## orthorhombic PbUF6 in Cmme, orthorhombic
HSE results
max. abs. magnetic moment per U atom (within atomic spheres): 1.68 μ_B

## tetragonal Sr3Fe2O5Br2 in I4/mmm, tetragonal
r²SCAN+U+rVV10 results
electron effective mass mn* (density of states): 32 mₑ
effective density of states at the conduction band edge at 300 K: 4.6e+21 cm^-3
separation between the lowest conduction band and the next one of the same spin: 0.00 eV
effective mass of holes: 1.0 mₑ
valence-band density-of-states effective mass: 4.1 mₑ
valence band effective density of states Nv at 300 K: 2.1e+20 cm^-3